| formula | case | theory | remark | core-level C 1s binding energy (from the Fermi level, calibrated to one measured line) [eV] |
|---|---|---|---|---|
| clean (110) surface of tungsten | C atom (bonded to 3 H and C; one of 2 alike) of intact adsorbed tricarbonyl(2,3-dimethylbutadiene)ruthenium, areal coverage of 0.88 per square nanometer | RPBE ΔSCF on r2SCAN+rVV10 geometries | its lab check passed, but had no case like this; at best metastable, as a reacted form is lower; a charge-transfer final state, so the main line may lie higher | 285.10 |